Compound & Symmetry & Theory & Result \\
\hline
CuBiBaTe$_3$ & P2$_1$/m & r2SCAN+rVV10 & density of states effective mass for electrons 0.45 m_e; conduction-band effective DOS at 300 K 7.6e+18 cm^-3; E$_{CB2}$ − E$_{CB1}$ 0.20 eV; hole effective mass m$_h$* 0.92 m_e; hole DOS effective mass 3.3 m_e; valence-band effective DOS at 300 K 1.5e+20 cm^-3 \\
Cs$_3$V$_4$O$_{14}$Te$_2$Cl & Pnnm & r2SCAN+U & electron effective mass along the c axis 3.4 m_e; m$_e$* along a 34 m_e \\
Mohr's salt ((NH$_4$)$_2$Fe(SO$_4$)$_2$·6H$_2$O) & - & r2SCAN+U+rVV10 & density of states effective mass for electrons 0.86 m_e; conduction-band effective DOS at 300 K 2e+19 cm^-3; CB1–CB2 separation within the CBM spin channel 0.05 eV; energy separation to the opposite-spin conduction band minimum 0.03 eV; hole DOS effective mass 23 m_e; valence-band effective DOS at 300 K 2.8e+21 cm^-3 \\
InHg$_2$RbTe$_4$ & I222 & r2SCAN+rVV10 & energy above the hull (EAH) 24 meV atom⁻¹; cohesive energy of the solid 2.38 eV atom⁻¹; ρ 6.14 g cm⁻³; E$_{form}$ (SOC) -0.507 eV atom⁻¹ \\
Sn$_3$CoCa & I4mm & r2SCAN & ħω_p (intraband, unscreened) 3.52 eV; minimum unscreened plasma energy over polarizations 3.26 eV; energy of the lowest-lying plasmon 13.93 eV; quasi-static Q$_{LSPR}$ (−ε$_1$/ε$_2$) at 633 nm 0.24; solar-weighted absorptance of an optically thick sample 41 %; visible light transmission (VLT) through a 10 nm film 26 % \\
In$_2$Pd$_4$Ba$_3$ & C2/m & r2SCAN & CIELAB lightness L* 74; CIE a* 2; CIELAB yellow-blue coordinate b* 1; C*$_{ab}$ 2 \\
InBiS$_3$ & P2$_1$/m & r2SCAN+rVV10 & stiffness coefficient c$_{11}$ 74.7 GPa; stiffness coefficient c$_{12}$ 27.5 GPa; stiffness coefficient c$_{13}$ 26.8 GPa; stiffness coefficient c$_{22}$ 99.3 GPa; stiffness coefficient c$_{23}$ 24.2 GPa; stiffness coefficient c$_{33}$ 71.1 GPa \\
Co$_6$Fe$_5$Ti & Cmmm & r2SCAN & average atomic basin volume of titanium from Bader analysis 9.1 Å³; average atomic basin volume of iron from Bader analysis 11.2 Å³; average atomic basin volume of cobalt from Bader analysis 12.6 Å³ \\